Simulation summary

binary-encounter-Bethe (BEB) theory on Hartree-Fock orbitals with an ωB97M-V threshold run on gaseous Ru(MeCp)H, name: hydrido(methylcyclopentadienyl)ruthenium (remark: not checked against measurements; Hartree-Fock's electronic state may differ from DFT's) finished: electron-impact ionization rate coefficient (Maxwellian electrons, kT = 2 eV) = 1.1e-15 m³/s, electron-impact ionization rate coefficient (Maxwellian electrons, kT = 3 eV) = 6.5e-15 m³/s, electron-impact ionization rate coefficient (Maxwellian electrons, kT = 5 eV) = 3.3e-14 m³/s, electron-impact ionization rate coefficient (Maxwellian electrons, kT = 10 eV) = 1.5e-13 m³/s
binary-encounter-Bethe (BEB) theory on Hartree-Fock orbitals with an ωB97M-V threshold run on gaseous WCl5(AsH3), name: (arsine)pentachlorotungsten (remark: not checked against measurements; its ionization threshold is unsure; Hartree-Fock's electronic state may differ from DFT's) finished: electron-impact ionization rate coefficient (Maxwellian electrons, kT = 2 eV) = 4.3e-16 m³/s, electron-impact ionization rate coefficient (Maxwellian electrons, kT = 3 eV) = 4e-15 m³/s, electron-impact ionization rate coefficient (Maxwellian electrons, kT = 5 eV) = 2.9e-14 m³/s, electron-impact ionization rate coefficient (Maxwellian electrons, kT = 10 eV) = 1.6e-13 m³/s
binary-encounter-Bethe (BEB) theory on Hartree-Fock orbitals with an ωB97M-V threshold run on gaseous CrO2(OH)2, name: dihydroxodioxochromium (remark: not checked against measurements; its ionization threshold is unsure; Hartree-Fock's electronic state may differ from DFT's) finished: electron-impact ionization rate coefficient (Maxwellian electrons, kT = 2 eV) = 4.3e-17 m³/s, electron-impact ionization rate coefficient (Maxwellian electrons, kT = 3 eV) = 5.6e-16 m³/s, electron-impact ionization rate coefficient (Maxwellian electrons, kT = 5 eV) = 5.5e-15 m³/s, electron-impact ionization rate coefficient (Maxwellian electrons, kT = 10 eV) = 3.9e-14 m³/s
binary-encounter-Bethe (BEB) theory on Hartree-Fock orbitals with an ωB97M-V threshold run on gaseous Rh(PF3)3, name: tris(trifluorophosphine)rhodium (remark: not checked against measurements; Hartree-Fock's electronic state may differ from DFT's) finished: electron-impact ionization rate coefficient (Maxwellian electrons, kT = 2 eV) = 2.8e-16 m³/s, electron-impact ionization rate coefficient (Maxwellian electrons, kT = 3 eV) = 2.1e-15 m³/s, electron-impact ionization rate coefficient (Maxwellian electrons, kT = 5 eV) = 1.5e-14 m³/s, electron-impact ionization rate coefficient (Maxwellian electrons, kT = 10 eV) = 9.1e-14 m³/s
binary-encounter-Bethe (BEB) theory on Hartree-Fock orbitals with an ωB97M-V threshold run on gaseous Zr(NMe2)(OH)2, name: (dimethylamido)dihydroxozirconium (remark: not checked against measurements; Hartree-Fock's electronic state may differ from DFT's) finished: electron-impact ionization rate coefficient (Maxwellian electrons, kT = 2 eV) = 1.4e-15 m³/s, electron-impact ionization rate coefficient (Maxwellian electrons, kT = 3 eV) = 6.1e-15 m³/s, electron-impact ionization rate coefficient (Maxwellian electrons, kT = 5 eV) = 2.7e-14 m³/s, electron-impact ionization rate coefficient (Maxwellian electrons, kT = 10 eV) = 1.2e-13 m³/s
binary-encounter-Bethe (BEB) theory on Hartree-Fock orbitals with an ωB97M-V threshold run on gaseous SiEt(OMe)2, name: ethyldimethoxosilicon (remark: not checked against measurements) finished: electron-impact ionization rate coefficient (Maxwellian electrons, kT = 2 eV) = 6e-16 m³/s, electron-impact ionization rate coefficient (Maxwellian electrons, kT = 3 eV) = 3.5e-15 m³/s, electron-impact ionization rate coefficient (Maxwellian electrons, kT = 5 eV) = 2.1e-14 m³/s, electron-impact ionization rate coefficient (Maxwellian electrons, kT = 10 eV) = 1.1e-13 m³/s
binary-encounter-Bethe (BEB) theory on Hartree-Fock orbitals with an ωB97M-V threshold run on gaseous SiHI2, name: diiodosilyl radical (remark: not checked against measurements) finished: electron-impact ionization rate coefficient (Maxwellian electrons, kT = 2 eV) = 7.9e-16 m³/s, electron-impact ionization rate coefficient (Maxwellian electrons, kT = 3 eV) = 5.4e-15 m³/s, electron-impact ionization rate coefficient (Maxwellian electrons, kT = 5 eV) = 3e-14 m³/s, electron-impact ionization rate coefficient (Maxwellian electrons, kT = 10 eV) = 1.3e-13 m³/s
binary-encounter-Bethe (BEB) theory on Hartree-Fock orbitals with an ωB97M-V threshold run on gaseous RhO(OH), name: hydroxooxorhodium (remark: not checked against measurements; Hartree-Fock's electronic state may differ from DFT's) finished: electron-impact ionization rate coefficient (Maxwellian electrons, kT = 2 eV) = 1.2e-16 m³/s, electron-impact ionization rate coefficient (Maxwellian electrons, kT = 3 eV) = 1.1e-15 m³/s, electron-impact ionization rate coefficient (Maxwellian electrons, kT = 5 eV) = 8e-15 m³/s, electron-impact ionization rate coefficient (Maxwellian electrons, kT = 10 eV) = 4.6e-14 m³/s